Compound  System  Theory  Remark  Result
parallel bilayer of CdI2-type PbCl2 in AbC CaB stacking  registry given bottom first, anions in caps  rev-vdW-DF2  not checked against measurements  ΔE relative to AbC AbC stacking 79.96 meV per unit cell; interlayer gap Δz between the interfacial atomic planes 3.648 Å
parallel bilayer of CdI2-type ZnBr2 on ZrS2 in AbC CaB stacking  bottom-up stacking notation, uppercase anions, strained into a commensurate 1×1 cell  r2SCAN+rVV10  not checked against measurements  ΔE relative to AbC AbC stacking 62.01 meV per unit cell; interlayer gap Δz between the interfacial atomic planes 3.715 Å; potential step (top vacuum minus bottom vacuum) 98.3 mV
bilayer of BiTeCl (Te-Bi-Cl from the bottom) midway between AbC AbC and AbC BcA stacking  registry given bottom first, anions in caps  LDA  not checked against measurements  ΔE relative to AbC AbC stacking 25.21 meV per unit cell; interlayer gap Δz between the interfacial atomic planes 3.007 Å; potential step (top vacuum minus bottom vacuum) -1695.4 mV
a bilayer of ZrSSe (S-Zr-Se from the bottom) on SnS2 with its upper layer shifted 5/12 of the cell's long diagonal from AbC CaB stacking  sites lettered from the bottom, anions in capitals, strained to a common lattice, AbC AbC is at 1/3  r2SCAN+rVV10  not checked against measurements  ΔE relative to AbC AbC stacking 10.56 meV per unit cell; interlayer gap Δz between the interfacial atomic planes 3.080 Å; potential step (top vacuum minus bottom vacuum) -32.9 mV
parallel bilayer of GeI2 in AbC CaB stacking  registry given bottom first, anions in caps  HSE06-D3(BJ) on r2SCAN+rVV10 geometries  not checked against measurements; sensitive to the layer spacing, which this method didn't relax  ΔE relative to AbC AbC stacking 101.79 meV per unit cell
PtS2-supported PtSSe layer (Se-Pt-S bottom to top) in AbC BcA registry  bottom-up stacking notation, uppercase anions, strained into a commensurate 1×1 cell  optB86b-vdW  not checked against measurements; sensitive to the choice of valence shells  ΔE relative to AbC AbC stacking 29.13 meV per unit cell; interlayer gap Δz between the interfacial atomic planes 3.050 Å
a bilayer of ZrSSe (Se-Zr-S from the bottom) on HfSe2 midway between AbC AbC and AbC BcA stacking  sites lettered from the bottom, anions in capitals, strained to a common lattice  rev-vdW-DF2  not checked against measurements; sensitive to the choice of valence shells  ΔE relative to AbC AbC stacking 32.78 meV per unit cell; interlayer gap Δz between the interfacial atomic planes 3.179 Å
parallel bilayer of CdI2-type ZnBr2 on SnS2 in AbC CaB stacking  bottom-up stacking notation, uppercase anions, strained into a commensurate 1×1 cell  rev-vdW-DF2  not checked against measurements; sensitive to the choice of valence shells  ΔE relative to AbC AbC stacking 63.30 meV per unit cell; interlayer gap Δz between the interfacial atomic planes 3.745 Å
bilayer of BiTeBr (Te-Bi-Br from the bottom) in AbC BcA stacking  registry given bottom first, anions in caps  r2SCAN+rVV10  not checked against measurements  ΔE relative to AbC AbC stacking 4.77 meV per unit cell; potential step (top vacuum minus bottom vacuum) -1574.8 mV; net number of electrons transferred per unit area from the lower layer to the upper layer -0.91 ×10¹² cm⁻²
HfSSe/ZrS2 van der Waals bilayer midway between AbC AbC and AbC BcA stacking, upper HfSSe layer with S facing ZrS2, Se facing vacuum and Hf in between  bottom-up stacking notation, uppercase anions, strained into a commensurate 1×1 cell  rev-vdW-DF2  not checked against measurements; sensitive to the choice of valence shells  ΔE relative to AbC AbC stacking 26.77 meV per unit cell; interlayer gap Δz between the interfacial atomic planes 3.084 Å
bilayer of BiTeI (I-Bi-Te from the bottom) on BiTeI (Te-Bi-I from the bottom) in AbC BcA stacking  registry given bottom first, anions in caps  r2SCAN+rVV10  not checked against measurements  ΔE relative to AbC AbC stacking 2.90 meV per unit cell; interlayer gap Δz between the interfacial atomic planes 3.376 Å; rigid-layer shear mode frequency 9.8 cm⁻¹; interlayer breathing mode of rigid layers 20.8 cm⁻¹
SnSSe/PtSe2 van der Waals bilayer midway between AbC AbC and AbC BcA stacking, upper SnSSe layer with Se facing PtSe2, S facing vacuum and Sn in between  bottom-up stacking notation, uppercase anions, strained into a commensurate 1×1 cell  rev-vdW-DF2  not checked against measurements; sensitive to the choice of valence shells  ΔE relative to AbC AbC stacking 22.38 meV per unit cell; interlayer gap Δz between the interfacial atomic planes 3.025 Å